| formula | symmetry | system | theory | result |
|---|---|---|---|---|
| Pd29Tl7 | Pmm2 | - | r²SCAN | shear modulus G 39 GPa; Young's modulus (Y) 107 GPa |
| BeAu2O4 | P4/nmm | - | HSE | calculated bandgap 3.05 eV |
| ordered Ga0.5Al0.5F3 | R-3 | - | HSE | calculated bandgap 8.93 eV |
| YNi3B2 (11-21) | P6/mmm | nonmagnetic calculation | r²SCAN | surface formation energy 1.72 J/m² |
| NaBiTeS | R3m | - | r2SCAN+rVV10 | theoretical density 5.87 g/cm^3; signed distance to the hull of all other phases (positive above) 20 meV atom⁻¹; cohesive energy 3.06 eV/atom |
| Pd3Pb3Bi4 | I422 | - | r2SCAN+rVV10 | bulk modulus 75 GPa |
| ordered CuSiAsSe0.25S0.75 | Pm | start: HSE06 | GW (G0W0@HSE06) | calculated bandgap 1.16 eV |
| pyrochlore Tl2Rh2O7 | - | - | r²SCAN | volume 11.9 A^3/atom |